- H2INa [P2_1/m]: HSE06+D3 average volume per atom 23.7 Å³ per atom
- CaMgSe2 [R-3m]: EV93 electron effective mass m* 0.46 m0
- AuO3Sc [Cmmm]: r²SCAN (remark: doubtful) static εr 16.4
- Te (tellurium) [P3_121], under +3% shear between [0001] and [1-100]: r²SCAN lowest optical phonon frequency at Γ (imaginary shown as negative) 80.47 1/cm